When orthorhombic V₂Al [Cmcm] (+1% biaxial strain in the (010) plane) is calculated with r²SCAN (remark: without LO-TO splitting), the highest Γ-point phonon frequency is 390 cm^-1.
We ran Stillinger-Weber (force field) on rhombohedral ordered Cd₀.₂Zn₀.₈S₀.₄Te₀.₆ [R3m] (remark: without LO-TO splitting) and found that its highest Γ-point phonon frequency is 417 cm^-1.
We ran PBEsol on Mn3Ga [Fm-3m] (remark: not the ground state; without LO-TO splitting) and found that its highest Γ-point phonon frequency is 291 cm^-1.
We ran PBEsol on tetragonal Sc₃Ru₂Ga [P4/mmm] (remark: without LO-TO splitting) and found that its highest Γ-point phonon frequency is 316 cm^-1.
When rhombohedral Ag₃AuTeSe [R3] (+1.6% biaxial strain in the (0001) plane) is calculated with PET-MAD-S 1.6 (machine-learned potential) (remark: without LO-TO splitting), the highest Γ-point phonon frequency is 199 cm^-1.
We ran MACE-MPA-0 (machine-learned potential) on orthorhombic Ta₂WNbC₄ [Cmmm] (remark: without LO-TO splitting) and found that its highest Γ-point phonon frequency is 651 cm^-1.
We ran r²SCAN on tetragonal ordered KI₀.₂₅Cl₀.₂₅Br₀.₅ [I4̄] (remark: without LO-TO splitting) and found that its highest Γ-point phonon frequency is 149 cm^-1.
When monoclinic Na₄H₄TeS₃ [Cm] is calculated with r2SCAN+D3(BJ) (remark: without LO-TO splitting), the highest Γ-point phonon frequency is 4310 cm^-1.